DFT results

Task: estimate the r2SCAN result for AlIr₂SrTi in I4̄m2, No. 119.
Answer: plasma frequency 3.30 eV, rms Fermi velocity 4.08 ×10⁵ m/s, resistivity times mean free path 19.6 ×10⁻¹⁶ Ω m², lowest plasma frequency 2.95 eV, highest plasma frequency 3.46 eV and resistivity times mean free path along best axis 18.4 ×10⁻¹⁶ Ω m²

Task: estimate the r²SCAN+rVV10 result for Ge2IrTe2Se2 in C2/m.
Answer: plasma frequency 2.60 eV, rms Fermi velocity 4.38 ×10⁵ m/s, resistivity times mean free path 32.8 ×10⁻¹⁶ Ω m², lowest plasma frequency 2.22 eV, highest plasma frequency 3.09 eV and resistivity times mean free path along best axis 22.9 ×10⁻¹⁶ Ω m²

Task: estimate the r2SCAN result for BaGaGe₂Mg in I4̄m2, No. 119.
Answer: plasma frequency 3.99 eV, rms Fermi velocity 6.13 ×10⁵ m/s, resistivity times mean free path 20.8 ×10⁻¹⁶ Ω m², lowest plasma frequency 3.00 eV, highest plasma frequency 5.46 eV and resistivity times mean free path along best axis 11.9 ×10⁻¹⁶ Ω m²

Task: estimate the r2SCAN result for AgSe₆Ti₃ in R3̄, No. 148.
Answer: plasma frequency 2.21 eV, rms Fermi velocity 3.04 ×10⁵ m/s, resistivity times mean free path 32.3 ×10⁻¹⁶ Ω m², lowest plasma frequency 0.94 eV, highest plasma frequency 2.62 eV and resistivity times mean free path along best axis 23.0 ×10⁻¹⁶ Ω m²

Task: estimate the r²SCAN+rVV10 result for RbTe₈V₅ in C2/m, No. 12.
Answer: plasma frequency 0.71 eV, rms Fermi velocity 1.14 ×10⁵ m/s, resistivity times mean free path 148 ×10⁻¹⁶ Ω m², lowest plasma frequency 0.60 eV, highest plasma frequency 0.80 eV and resistivity times mean free path along best axis 112 ×10⁻¹⁶ Ω m²

Task: estimate the r2SCAN result for B₈Cr₃V₉ in P2/m, No. 10.
Answer: plasma frequency 2.85 eV, rms Fermi velocity 2.92 ×10⁵ m/s, resistivity times mean free path 19.6 ×10⁻¹⁶ Ω m², lowest plasma frequency 2.51 eV, highest plasma frequency 3.27 eV and resistivity times mean free path along best axis 14.3 ×10⁻¹⁶ Ω m²

Task: estimate the r2SCAN result for HfPSbTi in P6₃mc, No. 186.
Answer: plasma frequency 2.28 eV, rms Fermi velocity 3.82 ×10⁵ m/s, resistivity times mean free path 38.9 ×10⁻¹⁶ Ω m², lowest plasma frequency 2.04 eV, highest plasma frequency 2.39 eV and resistivity times mean free path along best axis 34.6 ×10⁻¹⁶ Ω m²

Q: What does r2SCAN give for AgHfS₅Sr₂ in Cmc2₁, No. 36?
A: The plasma frequency is 1.43 eV, the rms Fermi velocity is 2.38 ×10⁵ m/s, the resistivity times mean free path is 61.6 ×10⁻¹⁶ Ω m², the lowest plasma frequency is 0.31 eV, the highest plasma frequency is 2.03 eV and the resistivity times mean free path along best axis is 32.3 ×10⁻¹⁶ Ω m².

Q: What does r²SCAN+rVV10 give for GaGeNaTe₃ in Cmcm, No. 63?
A: The plasma frequency is 0.67 eV, the rms Fermi velocity is 3.90 ×10⁵ m/s, the resistivity times mean free path is 461 ×10⁻¹⁶ Ω m², the lowest plasma frequency is 0.33 eV, the highest plasma frequency is 0.91 eV and the resistivity times mean free path along best axis is 281 ×10⁻¹⁶ Ω m².

Q: What does r2SCAN give for GaMgRu in Pmmm, No. 47?
A: The plasma frequency is 5.12 eV, the rms Fermi velocity is 7.28 ×10⁵ m/s, the resistivity times mean free path is 14.6 ×10⁻¹⁶ Ω m², the lowest plasma frequency is 4.02 eV, the highest plasma frequency is 6.74 eV and the resistivity times mean free path along best axis is 9.49 ×10⁻¹⁶ Ω m².

Q: What does r2SCAN give for Ag₂Ca₂In in C2/c, No. 15?
A: The plasma frequency is 3.73 eV, the rms Fermi velocity is 5.12 ×10⁵ m/s, the resistivity times mean free path is 20.0 ×10⁻¹⁶ Ω m², the lowest plasma frequency is 3.04 eV, the highest plasma frequency is 4.42 eV and the resistivity times mean free path along best axis is 15.5 ×10⁻¹⁶ Ω m².

Q: What does r2SCAN give for InPtRuZr in I4̄m2, No. 119?
A: The plasma frequency is 4.78 eV, the rms Fermi velocity is 7.67 ×10⁵ m/s, the resistivity times mean free path is 16.7 ×10⁻¹⁶ Ω m², the lowest plasma frequency is 1.81 eV, the highest plasma frequency is 7.88 eV and the resistivity times mean free path along best axis is 6.27 ×10⁻¹⁶ Ω m².

Task: estimate the r2SCAN result for MgIn14Bi in Amm2.
Answer: plasma frequency 5.85 eV, rms Fermi velocity 9.50 ×10⁵ m/s, resistivity times mean free path 14.6 ×10⁻¹⁶ Ω m², lowest plasma frequency 5.27 eV, highest plasma frequency 6.44 eV and resistivity times mean free path along best axis 12.2 ×10⁻¹⁶ Ω m²

Task: estimate the r2SCAN result for GeTi₂ in I4/mmm, No. 139.
Answer: plasma frequency 2.38 eV, rms Fermi velocity 2.30 ×10⁵ m/s, resistivity times mean free path 22.4 ×10⁻¹⁶ Ω m², lowest plasma frequency 2.25 eV, highest plasma frequency 2.62 eV and resistivity times mean free path along best axis 18.3 ×10⁻¹⁶ Ω m²

Task: estimate the r2SCAN result for GeHf₂ in P6̄2m, No. 189.
Answer: plasma frequency 3.01 eV, rms Fermi velocity 4.48 ×10⁵ m/s, resistivity times mean free path 24.7 ×10⁻¹⁶ Ω m², lowest plasma frequency 1.91 eV, highest plasma frequency 4.45 eV and resistivity times mean free path along best axis 11.0 ×10⁻¹⁶ Ω m²

Q: What does r2SCAN give for BCo₂IrSc in P4/mmm, No. 123?
A: The plasma frequency is 2.98 eV, the rms Fermi velocity is 3.65 ×10⁵ m/s, the resistivity times mean free path is 20.7 ×10⁻¹⁶ Ω m², the lowest plasma frequency is 2.52 eV, the highest plasma frequency is 3.19 eV and the resistivity times mean free path along best axis is 18.6 ×10⁻¹⁶ Ω m².